Computed values

According to HSE, the Zr2CoNiSb2 (110) surface (I-42d) (d_slab = 4.3 Å) has a work function φ of 3.81 eV.
At the GGA-PBEsol level, iridium incorporated on the tin sublattice (Ir_Sn) in LiNbO3-type zinc tin trioxide (1 out of 8) shows a total magnetic moment per cell of 1 Bohr magnetons and a highest spin magnetic moment among all atomic sites of 0.517 Bohr magnetons.
According to HSE, a (001) film of NbIr (about 10 Å thick, with V for the outermost Nb) has a DOS within ~0.2 eV of EF of 0.514 states/eV per atom.
When GaSe (phase not stated) is measured, the electron affinity is 3.35 eV. According to HSE06+D3(BJ), a sheet of GaSe (C2/m) (2 layers) has an electron affinity χ of 3.40 eV.
According to r²SCAN, La2CuAl6Si4 (R-3m) has a theoretical bandgap energy of 0.00 eV.
At the r²SCAN level, tungsten incorporated on the titanium sublattice (W_Ti) in ScTi2Al4 (I4/mmm) (1 out of 8) shows a lattice parameter a of 6.719 Å, a c lattice constant of 5.356 Å, a mean distance between the dopant and its 10 nearest neighbours of 2.721 Å and a relative change in mean atomic volume of -0.931 %.
According to r2SCAN+D3(BJ), a neutral vanadium-site vacancy (v_V) in MgVGe (P4/nmm) (24-atom supercell, referenced to the pure elements) has an E_f of 2.24 eV.
According to r2SCAN+SOC, VMo3 (Fm-3m) has an E_form of -0.11 eV/atom.
At the PBEsol+DMFT level, the VTaC2 (100) surface (C2/m) (d_slab = 6.5 Å) shows a max. long-lived d moment (PM state) of 0.209 Bohr magnetons, a largest equal-time local magnetic moment of any d shell of 1.783 Bohr magnetons and a quasiparticle mass enhancement of 1.151.
According to PBEsol+DMFT, a neutral nitrogen-site vacancy (V_N) in K2SrNiN6O12 (Fm-3) (44-atom supercell) has a max. long-lived d moment (PM state) of 1.640 Bohr magnetons and a largest equal-time local magnetic moment of any d shell of 1.763 Bohr magnetons.
At the r²SCAN level, the ZrW2MoN2 (110) surface (P4mm) (d_slab = 8.5 Å) shows a DOS within ~0.2 eV of EF of 0.619 states/eV per atom.
At the Hartree-Fock level, Hf2ZrSnO8 (P-42m) shows an atomic volume of 11.1 Å³ per atom.